Simulation summary

| Compound | Space group | Case | Theory | Remark | Result |
|---|---|---|---|---|---|
| trigonal V2Sn2SSe7 | P3m1, No. 156 | at the lattice parameters of Ti2V2SSe7 | SOGGA | - | density of states within about 0.4 eV of the Fermi energy 0.557 states/eV per atom; spin polarization near the Fermi level -11.93 %; maximum atom-resolved spin moment 0.820 μB |
| rhombohedral FeMnLu3Sb3O14 | R-3m, No. 166 | at the lattice parameters of La3MnFeSb3O14 | r2SCAN | - | density of states within about 0.4 eV of the Fermi energy 0.205 states/eV per atom; spin polarization near the Fermi level -91.47 %; maximum atom-resolved spin moment 4.559 μB |
| PuSi | Pnma | - | LDA | - | density of states within about 0.4 eV of the Fermi energy 2.946 states/eV per atom; spin polarization near the Fermi level 76.96 %; maximum atom-resolved spin moment 5.145 μB |
| triclinic RhIr2S8 | P-1, No. 2 | - | vdW-DF2 | - | density of states within about 0.4 eV of the Fermi energy 0.387 states/eV per atom |
| monoclinic ordered TaW0.25Mo0.75 | C2/m, No. 12 | - | WC | - | density of states within about 0.4 eV of the Fermi energy 0.773 states/eV per atom |
| orthorhombic NiMo5Nb6 | Immm, No. 71 | - | r²SCAN-L | - | density of states within about 0.4 eV of the Fermi energy 0.746 states/eV per atom |
| FeSb2O6 | P-31c | - | PBEsol | - | density of states within about 0.4 eV of the Fermi energy 0.313 states/eV per atom; spin polarization near the Fermi level -79.25 %; maximum atom-resolved spin moment 3.661 μB; total energy with respect to the P-31m configuration with 67% unlike-atom pairs -24.46 meV/atom |
| trigonal Fe2RuSr3O9 | P-3m1, No. 164 | - | r2SCAN | - | density of states within about 0.4 eV of the Fermi energy 0.187 states/eV per atom; spin polarization near the Fermi level 9.66 %; maximum atom-resolved spin moment 3.589 μB |
| tetragonal Mg3Zr2Hf | I4/mmm, No. 139 | biaxial ε∥ = -3%, (110) plane | optB88-vdW | - | density of states within about 0.4 eV of the Fermi energy 0.784 states/eV per atom |
| Al5GaPN2Sb3 | Cm | - | LDA | - | density of states within about 0.4 eV of the Fermi energy 0.117 states/eV per atom |
| rhombohedral Fe9Hf2Sc | R-3m, No. 166 | - | r2SCAN | - | density of states within about 0.4 eV of the Fermi energy 0.552 states/eV per atom; spin polarization near the Fermi level -7.57 %; maximum atom-resolved spin moment 2.473 μB |
| trigonal TiHfSe2Te2 | P3m1, No. 156 | - | rev-vdW-DF2 | doubtful: the average over energy may be far from the value at the Fermi level itself, and can even change the other way | density of states within about 0.4 eV of the Fermi energy 0.419 states/eV per atom |
| cubic Co8Mn4VTa3 | Pm-3m, No. 221 | - | r2SCAN | - | density of states within about 0.4 eV of the Fermi energy 0.467 states/eV per atom; spin polarization near the Fermi level 72.35 %; maximum atom-resolved spin moment 3.563 μB |
| monoclinic Ga2Ru2Ca3Sr | Cm, No. 8 | +3.38% [010]/[100] shear strain | r²SCAN+SOC | - | density of states within about 0.4 eV of the Fermi energy 0.641 states/eV per atom |
| Ba4Zr3Te10 | I4/mmm | - | r²SCAN+SOC | - | density of states within about 0.4 eV of the Fermi energy 0.192 states/eV per atom |
| cubic In7Pd3 | Im-3m, No. 229 | - | rev-vdW-DF2 | doubtful | density of states within about 0.4 eV of the Fermi energy 0.296 states/eV per atom |
| tetragonal CuFe2ScZr2 | I4mm, No. 107 | biaxial ε∥ = +2.4%, (110) plane | PBEsol | - | density of states within about 0.4 eV of the Fermi energy 0.767 states/eV per atom; strain energy 13.35 meV/atom; average in-plane stress (tensile positive) 5.771 GPa |
| orthorhombic PdTiGe | Pnma, No. 62 | [001] axis strained uniaxially by +1% | r2SCAN | doubtful: the average over energy may be far from the value at the Fermi level itself, and can even change the other way | density of states within about 0.4 eV of the Fermi energy 0.423 states/eV per atom |
| V3Se | I-42m | +4.5% uniaxial strain along [001], other dimensions held | HISS | - | density of states within about 0.4 eV of the Fermi energy 0.451 states/eV per atom |
| tetragonal Rh2CoFe5 | P42/mmc, No. 131 | - | vdW-DF2 | - | density of states within about 0.4 eV of the Fermi energy 0.968 states/eV per atom; spin polarization near the Fermi level -37.73 %; maximum atom-resolved spin moment 2.778 μB |
| rhombohedral Co9Zr2Hf | R-3m, No. 166 | biaxial ε∥ = -2%, (0001) plane | r2SCAN | - | density of states within about 0.4 eV of the Fermi energy 1.332 states/eV per atom; strain energy 14.43 meV/atom; average in-plane stress (tensile positive) -9.653 GPa |
| Ge10SiC | Cm | at 4 GPa | r²SCAN+SOC | - | density of states within about 0.4 eV of the Fermi energy 0.076 states/eV per atom |
| Magnéli phase V9O17 | - | biaxial ε∥ = -0.75%, (001) plane | r²SCAN-L | doubtful: the cells may differ in a second way, such as a distortion that only some of them made, so their differences needn't come from the stated change | density of states within about 0.4 eV of the Fermi energy 0.461 states/eV per atom; maximum atom-resolved spin moment 1.383 μB |
| tetragonal Ga5RuU | P4/mmm, No. 123 | - | PBEsol | - | density of states within about 0.4 eV of the Fermi energy 0.838 states/eV per atom; maximum atom-resolved spin moment 1.629 μB |
| Sn4Si7C | P3m1 | - | PBEsol | - | density of states within about 0.4 eV of the Fermi energy 0.175 states/eV per atom |
| tetragonal Al8Ga4PtPdLa2 | I4/mmm, No. 139 | - | LDA | - | density of states within about 0.4 eV of the Fermi energy 0.230 states/eV per atom |
| TaCoSe5 | Cmcm | +0.75% uniaxial strain along [100] | rVV10 | - | density of states within about 0.4 eV of the Fermi energy 0.739 states/eV per atom; strain energy 0.421 meV/atom; uniaxial tensile stress (negative in compression) 0.800 GPa |
| IrAlO4 | I41md | - | r2SCAN | - | density of states within about 0.4 eV of the Fermi energy 0.306 states/eV per atom |
| trigonal Al2NbZr3C2 | P-3m1, No. 164 | P-3m1 ordered phase, 17% dissimilar pairs | WC | - | density of states within about 0.4 eV of the Fermi energy 0.404 states/eV per atom |
| orthorhombic WSnS4 | Pmma, No. 51 | - | WC | doubtful: the cells may differ in a second way, such as a distortion that only some of them made, so their differences needn't come from the stated change | density of states within about 0.4 eV of the Fermi energy 0.337 states/eV per atom |
| Ti2SiMoC4 | P3m1 | -1% biaxial strain in the (0001) plane | LDA | - | density of states within about 0.4 eV of the Fermi energy 0.391 states/eV per atom |
| cubic silicon ditelluride | Pa-3, No. 205 | [111] axis strained uniaxially by -0.8% | HSE06 | - | density of states within about 0.4 eV of the Fermi energy 0.467 states/eV per atom |